Computed values

* cubic KTaO3: r2SCAN+SOC conduction spin splitting coefficient α 0.00 eV Å
* K3HTe [No. 221]: r2SCAN+SOC conduction spin splitting coefficient α 0.00 eV Å
* Sr2ZrO2S2 [No. 139]: r2SCAN+SOC conduction spin splitting coefficient α 0.00 eV Å